First-principles data

C<sub>2</sub>H<sub>6</sub>N<sub>8</sub>O<sub>4</sub> (P-1) by r2SCAN+rVV10 → NN H–N separation 1.01 Å, NN C–H separation 1.09 Å, NN O–N separation 1.21 Å, nearest-neighbour spacing d(N–N) 1.29 Å, NN C–N separation 1.32 Å
Ni2AuAl3 (P4/mmm) by DFT (r2SCAN) → NN Ni–Al separation 2.48 Å, NN Au–Al separation 2.78 Å
Ca2BiCrO6 (P21/m) by r2SCAN+U → NN Cr–O separation 2.02 Å, NN Bi–O separation 2.08 Å, NN Ca–O separation 2.29 Å
Ca<sub>2</sub>Ge<sub>4</sub>Pt<sub>3</sub>Ru (P-4m2) by DFT (r2SCAN) → NN Pt–Ge separation 2.49 Å, NN Ru–Ge separation 2.49 Å, NN Ca–Pt separation 3.22 Å
Eu<sub>2</sub>I<sub>6</sub>Sr (P-31m) by r2SCAN+rVV10 → NN Eu–I separation 3.22 Å, NN Sr–I separation 3.28 Å
Ga<sub>2</sub>La<sub>8</sub>Sn (C2/m) by DFT (r2SCAN) → NN La–Ga separation 3.14 Å, nearest-neighbour spacing d(La–La) 3.21 Å, NN La–Sn separation 3.35 Å
AgF<sub>6</sub>K<sub>2</sub>Rb (P2<sub>1</sub>/c) by DFT (r2SCAN) → NN Ag–F separation 2.07 Å, NN K–F separation 2.62 Å, NN Rb–F separation 2.66 Å
Al<sub>4</sub>Mn<sub>3</sub>Ni (Pmmm) by DFT (r2SCAN) → NN Ni–Al separation 2.55 Å, NN Mn–Al separation 2.59 Å
Co<sub>2</sub>Sn<sub>3</sub> (P6<sub>3</sub>/mmc) by DFT (r2SCAN) → nearest-neighbour spacing d(Co–Co) 2.34 Å, NN Co–Sn separation 2.64 Å
BKS<sub>3</sub> (P2<sub>1</sub>/c) by DFT (r2SCAN) → NN B–S separation 1.90 Å, NN K–S separation 3.28 Å
B<sub>2</sub>Ru<sub>5</sub>Zr<sub>3</sub> (P4/mbm) by DFT (r2SCAN) → NN Ru–B separation 2.21 Å, NN Zr–Ru separation 2.71 Å, NN Zr–B separation 2.73 Å
Ag<sub>2</sub>MgSc<sub>8</sub> (C2/m) by DFT (r2SCAN) → NN Sc–Ag separation 2.83 Å, NN Sc–Mg separation 2.99 Å
Ca<sub>2</sub>GaInSe<sub>5</sub> (Cmc2<sub>1</sub>) by r2SCAN+rVV10 → NN Ga–Se separation 2.35 Å, NN In–Se separation 2.62 Å, NN Ca–Se separation 2.96 Å
Co<sub>8</sub>NbY<sub>3</sub> (R3m) by DFT (r2SCAN) → nearest-neighbour spacing d(Co–Co) 2.44 Å, NN Y–Co separation 2.84 Å, NN Nb–Co separation 2.87 Å
Ba<sub>2</sub>GaPd<sub>6</sub>Zn (C2/m) by DFT (r2SCAN) → NN Pd–Ga separation 2.50 Å, NN Pd–Zn separation 2.55 Å, NN Ba–Pd separation 3.23 Å
CsCl-type LuPd by DFT (r2SCAN) → NN Lu–Pd separation 2.96 Å